DFT results

## TiFe2Al5 in I4/mmm
PBEsol+DMFT results
largest persistent d-electron local moment in the paramagnet: 1.518 μB
largest instantaneous d-electron local moment: 2.120 μB
quasiparticle mass enhancement: 3.606

## TiVAs (1 0 0) surface in P4/nmm, film 8.9 angstroms in thickness
PBEsol+DMFT results
largest persistent d-electron local moment in the paramagnet: 0.717 μB
largest instantaneous d-electron local moment: 2.095 μB
quasiparticle mass enhancement: 1.373

## CrFe2GaC in P4/mmm
PBEsol+DMFT results
largest persistent d-electron local moment in the paramagnet: 1.287 μB
largest instantaneous d-electron local moment: 2.346 μB

## Rh3Co7 in Amm2
PBEsol+DMFT results
largest persistent d-electron local moment in the paramagnet: 0.833 μB
largest instantaneous d-electron local moment: 1.660 μB
quasiparticle mass enhancement: 2.048

## BaMg2MnSe4 in Cmcm, neutral magnesium vacancy, 32-atom simulation cell
PBEsol+DMFT results
largest persistent d-electron local moment in the paramagnet: 4.637 μB
largest instantaneous d-electron local moment: 4.680 μB

## Ti3Ga2O in P4132, aluminum-on-gallium substitution, site fraction 1/8
PBEsol+DMFT results
largest persistent d-electron local moment in the paramagnet: 0.122 μB
largest instantaneous d-electron local moment: 1.592 μB

## chromium selenide bromide (CrSeBr) in Pmmn, sheet, 1L
PBEsol+DMFT results
largest persistent d-electron local moment in the paramagnet: 3.286 μB
largest instantaneous d-electron local moment: 3.477 μB

## Ti3Ir4In in P4/mmm, Hg substituting for In, 1 in 4
PBEsol+DMFT results
largest persistent d-electron local moment in the paramagnet: 0.097 μB
largest instantaneous d-electron local moment: 1.563 μB

## TiTa2NiSi4 in Pmm2
PBEsol+DMFT results
largest persistent d-electron local moment in the paramagnet: 0.173 μB
largest instantaneous d-electron local moment: 1.611 μB

## Ru5Ir2Ni3 in P3m1
PBEsol+DMFT results
largest persistent d-electron local moment in the paramagnet: 0.346 μB
largest instantaneous d-electron local moment: 1.581 μB

## RuRh2Co (1 1 0) surface in P4/mmm, film 3.7 angstroms in thickness
PBEsol+DMFT results
largest persistent d-electron local moment in the paramagnet: 1.593 μB
largest instantaneous d-electron local moment: 1.909 μB
quasiparticle mass enhancement: 3.748

## MoCo4Pt in F-43m, vanadium-on-molybdenum substitution, site fraction 1/4
PBEsol+DMFT results
largest persistent d-electron local moment in the paramagnet: 0.530 μB
largest instantaneous d-electron local moment: 1.942 μB